monoclinic In4PAs2Sb (Pm) ((001) plane strained biaxially by +1.5%) was studied in MACE-MPA-0 (machine-learned potential), where its strain energy Es equals 4.044 meV per atom and its ⟨σ∥⟩ (tension positive) equals 1.398 GPa.

Within PET-OMAD-S (machine-learned potential), rhombohedral Zr3NbC4 (R-3m) ((0001) plane strained biaxially by +1%) is found to have a strain energy Es of 3.228 meV per atom and a ⟨σ∥⟩ (tension positive) of 4.194 GPa.